Computed values

* surface site with coordination number 5 on α-AlF3(01-12), reaction Al* + 3 F* + 2 pyridine(g) → Al vacancy + AlF3(py)2(g) (py = pyridine) at a top Al atom (originally bonded to 5 F), cell area 1.92 nm²: HSE06-D3(BJ)//r2SCAN+rVV10 (remark: not checked against measurements) overall reaction energy per atom removed 2.50 eV
* crystalline ZrF4 (C2/c), etch reaction ZrF4(s) + C2H6(g) → ZrF3(C2H5)(g) + HF(g): ωB97M-V//r2SCAN+rVV10 (remark: only r2SCAN+rVV10 has a lab check's verdict) overall reaction energy per atom removed 5.03 eV
* crystalline LaF3 (P-3c1), etch reaction LaF3(s) + 2 C2H6(g) → LaF(C2H5)2(g) + 2 HF(g): r2SCAN+rVV10 overall reaction energy per atom removed 10.14 eV
* CuCl2(001), reaction Cu* + 2 Cl* + HCOOH(g) → Cu vacancy + CuCl(HCOO)(g) + HCl(g) at a top Cu atom (originally bonded to 4 Cl), cell area 1.67 nm²: r2SCAN+rVV10 (remark: this method missed its lab check on which materials etch; a lower magnetic state may exist) overall reaction energy per atom removed 3.62 eV
* chlorinated m-HfO2(-111), Cl areal density 9.2 × 10¹⁴ cm⁻², reaction Hf* + 4 Cl* + TMEDA(g) → Hf vacancy + HfCl4(TMEDA)(g) (TMEDA = tetramethylethylenediamine) at a top Hf atom (originally bonded to 4 O and 3 Cl), cell area 1.31 nm²: r2SCAN+rVV10 (remark: not checked against measurements; includes the strain of a crowded layer; may include a rearrangement of the surface) overall reaction energy per atom removed -0.36 eV
* fluorinated (-111) facet of m-ZrO2 carrying 18.0 F per square nanometre, reaction Zr* + 4 F* + 3 SiH4(g) → Zr vacancy + ZrH3F(g) + 3 SiH3F(g) at a top Zr atom (originally bonded to already come out onto the surface, 6.4 Å from its site, and has 6 F), rebuilt surface structure, A_cell = 1.33 nm²: RPBE//r2SCAN+rVV10 (remark: r2SCAN+rVV10 missed its lab check on which materials etch; the surface has many rebuilt forms, and lower ones may exist; the surface is metastable, as it has a lower form) overall reaction energy per atom removed 4.66 eV
* fluorinated α-Al2O3(0001), with 10.2 F per nm², reaction Al* + 3 F* + Hacac(g) → Al vacancy + AlF2(acac)(g) + HF(g) at a top Al atom (originally bonded to 3 F and 3 O), in a rebuilt form of the surface, 1.37 nm² cell: ωB97M-V//r2SCAN+rVV10 (remark: r2SCAN+rVV10 missed its lab check on which materials etch; the starting site has a lower form; the surface has many rebuilt forms, and lower ones may exist) overall reaction energy per atom removed 3.37 eV
* adatom-bearing Cu(111), reaction Cu* + 2 HCl(g) + pyridine(g) → CuCl2(py)(g) + H2(g) (py = pyridine) at the added Cu atom (originally bonded to 3 Cu), cell area 1.37 nm²: rev-vdW-DF2//r2SCAN+rVV10 (remark: not checked against measurements) overall reaction energy per atom removed -0.68 eV
* bulk GaF3 (R-3c), etch reaction GaF3(s) + HI(g) → GaF2I(g) + HF(g): HSE06-D3(BJ)//r2SCAN+rVV10 (remark: only r2SCAN+rVV10 has a lab check's verdict) overall reaction energy per atom removed 1.81 eV
* amorphous HfF4, reaction Hf* + 4 F* + Ga(NMe2)3(g) → Hf vacancy + HfF3(NMe2)(g) + GaF(NMe2)2(g) at a top Hf atom (originally bonded to 6 F), 1.39 nm² cell: HSE06-D3(BJ)//r2SCAN+rVV10 (remark: r2SCAN+rVV10 missed its lab check on which materials etch; one site of one small amorphous model) overall reaction energy per atom removed 3.08 eV
* HfF4(100), reaction Hf* + 4 F* + 2 Zn(C2H5)2(g) → Hf vacancy + HfF2(C2H5)2(g) + 2 ZnF(C2H5)(g) at a top Hf atom (originally bonded to 6 F), cell area 1.52 nm²: rev-vdW-DF2//r2SCAN+rVV10 (remark: r2SCAN+rVV10 missed its lab check on which materials etch) overall reaction energy per atom removed 4.87 eV
* amorphous-state AlOF, reaction Al* + 3 F* + Hhfac(g) → Al vacancy + AlF2(hfac)(g) + HF(g) at a top Al atom (originally bonded to 4 F and 2 O), rebuilt surface structure, A_cell = 1.39 nm²: HSE06-D3(BJ)//r2SCAN+rVV10 (remark: r2SCAN+rVV10 missed its lab check on which materials etch; one site of one small amorphous model) overall reaction energy per atom removed 4.34 eV
* NiCl2(10-14), reaction Ni* + 2 Cl* + CNCH3(g) → Ni vacancy + NiCl2(CNCH3)(g) at a top Ni atom (originally bonded to 5 Cl), cell area 1.44 nm²: rev-vdW-DF2//r2SCAN+rVV10 (remark: not checked against measurements; another spin state is close in energy) overall reaction energy per atom removed 1.47 eV
* crystalline ZnCl2 (Pna21), etch reaction ZnCl2(s) + 2 PMe3(g) → ZnCl2(PMe3)2(g): r2SCAN+rVV10 overall reaction energy per atom removed -0.65 eV
* crystalline In2O3 (Ia-3), etch reaction 1/2 In2O3(s) + 3 CF3COOH(g) → In(CF3COO)3(g) + 1.5 H2O(g): rev-vdW-DF2//r2SCAN+rVV10 (remark: only r2SCAN+rVV10 has a lab check's verdict) overall reaction energy per atom removed 0.27 eV
* bulk Ru (P63/mmc), etch reaction Ru(s) + 4 CO(g) → Ru(CO)4(g): RPBE//r2SCAN+rVV10 (remark: only r2SCAN+rVV10 has a lab check's verdict) overall reaction energy per atom removed -2.03 eV